First-principles data

K2MoBr5I in I4mm by GGA-PBEsol => volume 31.6 Å³ per atom
Sr12Ag2MgIn in Cmmm by MACE-MPA-0 (machine-learned potential) => enthalpy of formation -0.12 eV per atom
AuNi2IO6 in R3 by GGA-PBEsol (remark: doubtful: the cells may be in different spin or electronic states, so their differences needn't come from the stated change) => volume 11.1 Å³ per atom
CdPbSeTe in P4/nmm by r2SCAN+D3(BJ) => calculated Eg^dir 1.310 eV
ZrIn3 in I4/mmm by LDA (VWN) => electronic DOS in a window of about ±0.2 eV centered on the Fermi energy 0.368 states/eV per atom, average band velocity magnitude at EF 6.192 10⁵ m/s
Eu2H3Cl in P-3m1, +0.8% biaxial strain in the (0001) plane by GAM => calculated band-gap energy 1.03 eV
Mg2Ti2Ir2InAl in P-4m2, -1% biaxial strain in the (001) plane by HSE => volume 15.5 Å³ per atom
tetragonal Ni4Nb in I4/m by HISS+SOC => volume 11.5 Å³ per atom